First-principles data

formula & system & functional & HOMO eigenvalue [eV] & LUMO level (possibly a diffuse orbital) [eV] & continuum solvation energy [kJ/mol] & dipole moment μ [D] \\
\hline
[Bi(C4H3O6)(H2O)3] in water & roughly octahedral, singlet, ligand bound by 1 alcohol O and 2 carboxyl O, protonated at alcohol O; ligand, in any protonation state: L-tartrate & ωB97M-V/SMD//B3LYP-D4 with no outer waters & -9.567 & 0.642 & -274.3 & 24.44 \\